[MACE-MPA-0 (machine-learned potential)] Ni2AgCuAl6 (space group P3m1), +3% shear strain between [0001] and [11-20]: E(ε) − E(0) = 2.515 meV/atom, shear stress = 1.785 GPa
[PET-MAD-S 1.6 (machine-learned potential)] Pd3NiSn2Sb6 (space group R-3), +1.5% biaxial strain in the (10-10) plane: E(ε) − E(0) = 3.409 meV/atom, mean in-plane stress σ∥ (positive = tensile) = 1.574 GPa